Calculated properties

According to r2SCAN, SrY<sub>2</sub>S<sub>4</sub> in C2/m has a net magnetic moment μ of 0.0 μB/atom.

At the r2SCAN level, Cu<sub>2</sub>TaO<sub>3</sub> in Cmcm shows a net magnetic moment μ of 0.0 μB/atom.